At the DFT (r2SCAN) level, AlIn$_3$N$_2$As$_2$ (Cm) (remark: without LO-TO splitting) shows an ω$_{max}$(Γ) of 620 1/cm.

At the r2SCAN+D3(BJ) level, Cd$_5$OTe$_4$ (I$\bar{4}$m2) shows a mean atomic volume of 29.5 Å³ per atom.

At the DFT (r2SCAN) level, ZnBeTe$_2$ (P$\bar{4}$m2) (uniaxial strain ∥ [110]: +1.6%) shows a κ$_l$,avg (300 K) of 19.44 W/mK, a phonon thermal conductivity perpendicular to the c-axis at 300 K of 20.50 W/mK, a lattice contribution to the c-axis thermal conductivity at 300 K of 17.31 W/mK and an isotropic average of the lattice thermal conductivity tensor at 300 K in the absence of isotopic disorder of 21.37 W/mK.

According to DFT (PBEsol), Si$_5$C$_3$Ge$_2$ (I$\bar{4}$m2) (remark: without LO-TO splitting) has an ω$_{max}$(Γ) of 722 1/cm.

According to DFT (PBEsol), LaBa (Cmmm) has a mean atomic volume of 42.7 Å³ per atom.

According to DFT-LDA, Na$_2$Mg$_2$PBi (P4mm) has a ΔH$_f$ of -0.50 eV atom⁻¹.

At the DFT (PBEsol) level, NiRhLu$_2$ (P4/mmm) shows an elastic stiffness constant C$_{33}$ of 179.6 GPa, an elastic stiffness constant C$_{44}$ of 52.19 GPa, a ν$_{VRH}$ of 0.321, a longitudinal sound velocity v$_l$ (polycrystalline) of 3.919 km s⁻¹, a v$_t$ (polycrystal) of 2.014 km s⁻¹ and an elastic Debye temperature θ$_D$ of 257.8 K.

At the DFT (PBEsol) level, Ti2Ge (I4/mmm) shows a bulk resistivity at room temperature of 45.8 uOhm cm.

At the hybrid DFT (HSE06) level, HfLa$_2$O$_5$ (C2/c) shows a computed direct gap E$_g$,dir of 4.903 eV.

According to hybrid DFT (HSE06), Pd$_2$Nb (Immm) (-1% (100) biaxial strain) (remark: without LO-TO splitting) has an ω$_{max}$(Γ) of 208 1/cm.

According to hybrid DFT (HSE06), InTlSeBr$_6$ (I$\bar{4}$) has a mean atomic volume of 32.8 Å³ per atom.

At the DFT (PBEsol) level, OsTi$_3$ (Immm) shows a v$_t$ (polycrystal) of 3.082 km s⁻¹ and an elastic Debye temperature θ$_D$ of 411.8 K.

According to DFT (PBEsol), CsAgTe (P63/mmc) has a computed direct gap E$_g$,dir of 0.543 eV.

At the DFT (r2SCAN) level, Rh$_5$Nb (Cmmm) (+1.2% (001) biaxial strain) (remark: without LO-TO splitting) shows an ω$_{max}$(Γ) of 242 1/cm.

According to hybrid DFT (HSE06), BeCsAs (P6$_3$/mmc) has a CBM effective mass of 0.33 m0.

According to DFT (PBEsol), Pd$_2$K$_4$Te$_3$Se (Cm) has a bulk elastic modulus of 25 GPa.